Cs3Ag2F9 (space group P-3m1) was studied in DFT-r2SCAN, where its magnetic moment equals 0.0 μB per atom. Hf2Rh5Ir (space group Pbam) was studied in DFT-r2SCAN, where its states at the Fermi level per eV per atom of its element (Hf 5d) equals 0.53, its states at the Fermi level per eV per atom of its element (Rh 4d) equals 0.66 and its states at the Fermi level per eV per atom of its element (Ir 5d) equals 0.77. MoNi2Si2 (space group P4/mbm) was studied in DFT-r2SCAN, where its resistivity times mean free path along worst axis equals 56.0 ×10⁻¹⁶ Ω m². Within DFT-r2SCAN, tetragonal BaMg2IrZn (space group P4/mmm, tetragonal) is found to have a field gradient Vzz (Ba) of 0.76 ×10²¹ V/m², a field gradient's asymmetry (Ba) of 0.00, a quadrupole coupling size (Ba) of 4.34 MHz, a highest NQR line (Ba) of 2.17 MHz, a field gradient Vzz (Mg) of -4.37 ×10²¹ V/m² and a field gradient's asymmetry (Mg) of 0.13. Within DFT-r2SCAN, low-temperature argyrodite Ag8SnSe6 is found to have an electrons per atom (filled shells, Ag 4d) of 9.8, a band centre from the valence band top (filled shells, Ag 4d) of -3.57 eV, an electrons per atom (filled shells, Sn 5s) of 1.3, a band centre from the valence band top (filled shells, Sn 5s) of -8.37 eV, an electrons per atom (filled shells, Sn 5p) of 2.1 and an electrons per atom (filled shells, Se 4p) of 4.8. trigonal Ca2In6Sn (space group P-3m1, trigonal) was studied in DFT-r2SCAN (remark: elastically unstable), where its elastic constant (C11) equals 53.6 GPa, its elastic constant (C12) equals 44.1 GPa, its elastic constant (C13) equals 33.1 GPa, its elastic constant (C33) equals 66.4 GPa, its elastic constant (C44) equals 8.7 GPa and its elastic constant (C14) equals -7.0 GPa. tetragonal LaIr2GaSn (space group P4/nmm, tetragonal) was studied in DFT-r2SCAN, where its states at the Fermi level per eV per atom of its element (Sn 5p) equals 0.29. monoclinic RbCrUO6(NO3) (space group P2_1/c, monoclinic) was studied in DFT-r2SCAN, where its elastic constant (C46) equals 2.5 GPa.